An Al-for-Si substitution (Al_Si) (site 3 of 3) in ordered Zr0.25Ti0.75Si (space group Cmc2_1, #36) (1 in 16) was studied in PBE, where its electronic density of states near the Fermi level (within about 0.4 eV) equals 0.425 states/eV per atom.
Within SevenNet-l3i5 (machine-learned potential), ordered Zr0.2Ti0.8N (space group Immm, #71) (remark: without LO-TO splitting) is found to have a highest phonon wavenumber at q = 0 (without LO–TO splitting) of 576 cm⁻¹.
Cl substituting for Se in Mg2Zn2S3Se (space group P3m1) (under +1.6% of biaxial strain in the (0001) plane (on the ordered crystal's own axes), 1 in 4) was studied in PBEsol, where its cell length a equals 4.007 Å, its c-axis length equals 12.78 Å, its average nearest-neighbor distance at the 4-coordinate dopant site equals 2.583 Å and its ΔV/V (per-atom volumes) equals 0.613 %.
Within HSE06, a sheet of GeSSe (space group P3m1, #156) (1 layer) (remark: doubtful) is found to have an ionisation energy of 6.42 eV.
GaBS2 (space group P-6m2) was studied in PBE0, where its calculated largest energy gap near the Fermi level equals 3.131 eV and its calculated energy of the lowest unoccupied state relative to the highest occupied state equals 3.131 eV.
An In-for-Al substitution (In_Al) in wurtzite aluminum nitride (space group P6_3mc, #186) (1 in 18) was studied in PBE (remark: doubtful: it includes the strain energy of another functional's geometry), where its energy of substitution equals 3.63 eV.
Within PBEsol, a S-for-Te substitution (S_Te) (site 2 of 6) in a sheet of Bi2InSbTe6 (1 in 12) (remark: doubtful) is found to have an ionisation energy of 5.13 eV.
Within LDA, a neutral As vacancy (3-fold site) in a sheet of As2Se3 (30-atom cell, Se-rich) is found to have an energy of formation of 1.79 eV.
Re3S4Cl (space group P-1) was studied in HSE06@PBE, where its calculated Eg (direct) equals 1.994 eV.
A sheet of InCr3O4Cl4 was studied in LDA, where its total magnetic moment per atom equals 0.75 μ_B/atom.
Within PBEsol, a Bi-for-Te substitution (Bi_Te) in MgCd2ZnTe4 (space group I-4, #82) (6.25% Bi) is found to have a cell length a of 6.366 Å, a c-axis length of 12.84 Å, an average nearest-neighbor distance at the 4-coordinate dopant site of 2.812 Å and a ΔV/V (per-atom volumes) of 0.630 %.
Within PBEsol, a (0 1 0) slab of PtCuSn2 (space group Pnnm, #58) (3.5 Å film) is found to have a calculated band gap of 0.00 eV.
A (001) film of titanium disilicide (TiSi2) (about 11 Å thick, with Zr for the outermost Ti) was studied in PBEsol, where its workfunction equals 3.39 eV.
TaVNbTe6 (space group Cm) was studied in r²SCAN+rVV10 (remark: doubtful: it includes the strain energy of another functional's geometry), where its mixing enthalpy with respect to C2/m Ta2NbTe6 and C2/m V2NbTe6 equals 2.031 meV/atom.
Within PBEsol, the (001) surface of tetragonal Mn2As (space group P4/nmm) (19.0 Å film) is found to have a workfunction of 3.64 eV.
Within PBE+D3(BJ), a (0 1 0) slab of silver copper sulfide (AgCuS) (space group Cmcm, #63) (6.8 Å film) is found to have an ionisation energy of 4.97 eV.
An As-for-Si substitution (As_Si) in HfZr3Si4S4 (space group I4mm, #107) (25% As) was studied in PBEsol, where its calculated energy of the lowest unoccupied state relative to the highest occupied state equals 0.000 eV.
Within PBEsol, a (110) film of ScVSi4 (about 8 Å thick (on the ordered crystal's own axes), with Mg for the outermost Sc) (remark: doubtful: the cells may differ in a second way, such as a distortion that only some of them made, so their differences needn't come from the stated change) is found to have an electronic density of states near the Fermi level (within about 0.2 eV) of 0.619 states/eV per atom.
Within PBE, a (1 0 0) slab of Fe2ZrSi2 (space group I4/mmm, #139) (3.8 Å film) (remark: doubtful) is found to have a calculated band gap of 0.00 eV.
Within PBEsol, the (111) surface of RuGe2 (space group Fm-3m) (13.5 Å film) is found to have an electronic density of states near the Fermi level (within about 0.2 eV) of 0.647 states/eV per atom.
Neutral interstitial Li (Li_i) in lithium hexafluorobismuthate (LiBiF6) (space group R-3, #148) (32-atom cell) was studied in PBE, where its largest displacement of a host atom equals 0.246 Å.
Within HSE06, a (0 1 0) slab of brookite titanium dioxide (13.8 Å film) is found to have an electron affinity of 5.01 eV. Experimentally, TiO2 (rutile, P42/mnm) has an electron affinity of 4 eV.
Within rev-vdW-DF2, the (100) surface of GaAl4Sb5 (space group Imm2) (8.7 Å film) is found to have an electron affinity of 4.13 eV.
Within PBEsol, Fe3CoB4 (space group Imm2, #44) is found to have an average volume per atom of 7.8 Å3/atom.
Within PBE, tetragonal potassium hexafluoroantimonate (space group P4_2/mcm, #132) is found to have an average volume per atom of 17.9 Å3/atom.
Within PBE+D3(BJ), Ga2TeSe (space group P-6m2) is found to have a calculated energy of the lowest unoccupied state relative to the highest occupied state of 0.116 eV.
Within r²SCAN+SOC, a Mn-for-Fe substitution (Mn_Fe) in Cr3Fe3Ir2 (space group P-6m2, #187) (1 in 9) (remark: doubtful) is found to have an electronic density of states near the Fermi level (within about 0.4 eV) of 0.967 states/eV per atom.
Within PBE, a (1 1 0) slab of InLiO (space group P4/mmm, #123) (8.3 Å film) is found to have a surface energy σ of 0.45 J m-2.
Within optB88-vdW, a Sb-for-Si substitution (Sb_Si) (site 1 of 2) in 4H-silicon carbide (1 in 16) (remark: doubtful: it includes the strain energy of another functional's geometry) is found to have an energy of substitution of 5.10 eV.
Within r2SCAN, a S-for-As substitution (S_As) (next to 3 Ga and 1 In) in In3Ga4P5As2 (space group Cm, #8) (1 in 4) is found to have a cell length a of 17.48 Å, a b lattice parameter of 4.077 Å, a c-axis length of 9.813 Å, an average nearest-neighbor distance at the 4-coordinate dopant site of 2.516 Å and a ΔV/V (per-atom volumes) of 0.016 %.
Within PBEsol, a (11-20) slab of NiTeSe (space group P3m1, #156) (9.3 Å film) is found to have a workfunction of 4.82 eV.
Within optB88-vdW, a sheet of NbSe2Br2 is found to have an ionisation energy of 5.45 eV.